crystal	symmetry	case	theory	shortest S-Mo distance [Å]	displacement of S off the lattice site [Å]
molybdenum	Im$\bar{3}$m, #229	substitutional Al-S pair (both on Mo sites), 108-site supercell, 4.62 Å apart, on lattice sites 4.46 Å apart, sharing 2 host neighbours	r²SCAN	2.59	0.16